Simulation summary

Formula, Symmetry, Functional, Energy of formation [eV per atom]
CsRbKTe3, Amm2, r2SCAN+rVV10, -1.0